Computed values

Calculations on the reaction O-ZrCl3* + H2O → O-ZrCl2(OH)* + HCl (co-reactant's ligand exchange; following O-H* + ZrCl4 → O-ZrCl3* + HCl; the grafted Zr is bonded to one O and one OH of the surface) on alpha-cristobalite SiO2 (101) surface, single silanol coverage 4.9 /nm² (A = 1.63 nm² per surface cell) with r2SCAN+rVV10 (remark: this method missed its lab check on barriers) yield an activation energy with respect to the adsorbed reactant of 1.02 eV, an energy of the transition state above the separated reactants of 0.00 eV, a reverse barrier from the adsorbed products of 0.01 eV and an effective energy barrier including the desorption step (largest climb from any state to any later state) of 1.32 eV.
Calculations on an O atom (bonded to 2 In and 1 Zn; 3.90 Å from the defect) at an O vacancy holding two H (charge +2; as one H on metal and a hydroxyl; the missing O was bonded to 1 In and 3 Zn; nearest metals Zn at 1.9 Å, Zn at 2.0 Å, Zn at 2.4 Å, In at 2.6 Å and Ga at 3.1 Å) in amorphous phase of In-Ga-Zn-O with 1:1:4 cation stoichiometry with DFT (r2SCAN) (remark: such values missed their lab check; a learned potential made the glass) yield a ¹⁷O NMR quadrupolar coupling parameter C_Q of 4.88 MHz and an asymmetry ηQ of the quadrupole coupling tensor of 0.12.
Calculations on the reaction SiI3N(CH3)2* → SiI2N(CH3)2* + I* on Si-terminated tetragonal WSi2(112) with rev-vdW-DF2 (remark: this method missed its lab check) yield an energy barrier for the surface reaction from the adsorbed initial state of 0.17 eV and a transition-state energy relative to the gas-phase reactant of -1.04 eV.
Calculations on the etch step (*Ge)(*GeH)2GeH + HF(g) + H2O(g) → (*Ge)(*GeH)GeHF + *GeH2 + H2O(g) (HF breaking the Ge-Ge chain bond, with H2O as the proton's relay) on Ge(110):H (1 H per top Ge) (simulation cell of 1.36 nm²) with HSE06-D3(BJ)//r2SCAN+rVV10 (remark: its k-points omit Γ, so the gap may be too wide) yield a vacuum-referenced energy of the slab's lowest unoccupied state after reaction and desorption of any volatile product of -2.87 eV.